Calculations on the (100) surface of GaO [Immm] (9.8 Å film) with OFR2 yield an ionization potential of 4.7 eV.

With r²SCAN, we obtain for tetragonal InAgMg2S4 [I-42m] a cell parameter a of 5.798 Å and a lattice parameter c of 11.24 Å.

With r²SCAN, we obtain for the (100) surface of SrInP [P4/nmm] (6.4 Å film) a work function of 3.7 eV.

Calculations on a neutral Al-site vacancy (next to 12 Al) in trigonal Al4CuCo [P3m1] (24-atom cell) with HSE12 (remark: doubtful) yield a total spin moment ms of the cell of 7.444 Bohr magnetons.

With vdW-DF-cx, we obtain for Hf substituting for Ba in BaLaTi2O5 [P4/mmm] (1 in 4) (remark: doubtful: it includes the strain energy of another functional's geometry) a substitutional energy of 4.7 eV.

With r²SCAN, we obtain for Te substituting for V in zircon-type LuVO4 [I41/amd] (1 in 8) a substitutional energy of 7.7 eV.

Calculations on Ga substituting for Al (site 2 of 3) in orthorhombic Al4CuIr3La2 [C222] (1 in 12) with r²SCAN yield a mean density of states in a window of roughly ±0.4 eV centred on EF of 0.615 states/eV per atom.

With mBEEF, we obtain for HfRhAs [Pnma] a mean density of states in a window of roughly ±0.4 eV centred on EF of 0.236 states/eV per atom.